Simulation summary

[PBEsol] trigonal ZrMn2O6 (P-31m), cell parameters taken from TiMn2O6: maximum local spin moment = 2.426 μ_B
[HSE06] VTe2 (P-6m2), on the lattice of MoTe2: maximum local spin moment = 1.447 μ_B
[HSE06] MgRhF6 (R-3): maximum local spin moment = 0.792 μ_B
[SCAN] cubic Rb2TaMnF6 (Fm-3m): maximum local spin moment = 4.514 μ_B
[PBEsol] rhombohedral RbCoF6 (R-3m), cell parameters taken from RbIrF6 (remark: doubtful: two programs disagree under PBEsol): maximum local spin moment = 1.329 μ_B
[HISS] Mg2V3O8 (P63mc): maximum local spin moment = 0.850 μ_B
[HSE06+D3(BJ)] NdHI2 (P63/mmc), +2.25% shear strain between [11-20] and [0001]: maximum local spin moment = 2.845 μ_B
[PBEsol+SOC] monoclinic PbCr2I6 (C2/m): maximum local spin moment = 3.682 μ_B, largest single-atom μ_orb (magnitude) = 0.064 μ_B
[PBEsol] monoclinic Rb4RuO4 (C2/m), strained +1.12% in shear between [100] and [010]: maximum local spin moment = 1.028 μ_B, strain energy per atom = 0.063 meV/atom, σ_shear = 0.086 GPa
[HSE12] trigonal VWS2Te2 (P3m1): maximum local spin moment = 1.272 μ_B
[r2SCAN] Co3MgC (Pm-3m), on the lattice of Co3ZnC (remark: doubtful: the run may have ended in a false, metastable or unconverged electronic or spin state): maximum local spin moment = 1.342 μ_B
[PBEsol+U] rhombohedral CdMn2SnO6 (R3): maximum local spin moment = 4.560 μ_B
[PBEsol+SOC] rhombohedral CrAlH6 (R-3): maximum local spin moment = 2.972 μ_B, largest single-atom μ_orb (magnitude) = 0.018 μ_B
[LDA] triclinic Hg2MnZnS2Se2 (P1), (001) plane strained biaxially by -1.5%: maximum local spin moment = 4.527 μ_B
[rMS-RPBEl] MoN2F4 (P-1): maximum local spin moment = 1.743 μ_B
[TASK] tetragonal AgFeI4 (I-4) (remark: not the ground state): maximum local spin moment = 3.872 μ_B
[r2SCAN] tetragonal LiMn2GaO4 (I-42m) (remark: not the ground state): maximum local spin moment = 4.197 μ_B
[LDA] rhombohedral CdNiC2O6 (R-3), (0001) plane strained biaxially by -2%: maximum local spin moment = 1.552 μ_B
[HSE06] tetragonal Cs2CoCl4F2 (I4/mmm) (remark: doubtful: the cell isn't fully relaxed): maximum local spin moment = 0.209 μ_B, ΔE_mix vs. Fm-3m Cs2CoF6 and Fm-3m Cs2CoCl6 = 34.06 meV/atom
[HSE06] rhombohedral Li2MoBr6 (R-3): maximum local spin moment = 1.662 μ_B
[vdW-DF] trigonal ZrNb2ReS8 (P3m1), (0001) plane strained biaxially by +0.8% (remark: doubtful: a missing or small moment may come from starting with too little spin, or none): maximum local spin moment = 0.003 μ_B
[BLYP] trigonal LiOsF6 (P312): maximum local spin moment = 1.346 μ_B
[MS-B86bl] rhombohedral VAlO3 (R-3): maximum local spin moment = 1.859 μ_B
[HSE06] monoclinic Na2LiFe3O6 (C2/m): maximum local spin moment = 4.166 μ_B